DFT results

vanadium(IV) oxyfluoride in P1 by r²SCAN+U and HSE06 (remark: signs depend on the cell's orientation) => d31 coefficient -0.7 pC/N, d32 coefficient -1.2 pC/N, d33 coefficient -0.5 pC/N, d34 coefficient 1.6 pC/N, d35 coefficient 7.0 pC/N, d36 coefficient 4.7 pC/N
TeSe₂ in P2₁ by r²SCAN+rVV10 and r²SCAN (remark: signs depend on the cell's orientation) => d14 coefficient 15.8 pC/N, d16 coefficient 11.8 pC/N, d21 coefficient 10.8 pC/N, d22 coefficient 109 pC/N, d23 coefficient -71.2 pC/N, d25 coefficient -25.9 pC/N
MgCdTeSe in R3m by r²SCAN+rVV10 and r²SCAN (remark: signs depend on the cell's orientation) => d15 coefficient -0.2 pC/N, d22 coefficient 3.9 pC/N, d31 coefficient 2.4 pC/N, d33 coefficient -5.5 pC/N
HgCd2Te3 in Cc by r²SCAN+rVV10 and r²SCAN (remark: signs depend on the cell's orientation) => d11 coefficient 1.9 pC/N, d12 coefficient -1.9 pC/N, d13 coefficient 0.0 pC/N, d15 coefficient 2.7 pC/N, d24 coefficient 3.4 pC/N, d26 coefficient -3.2 pC/N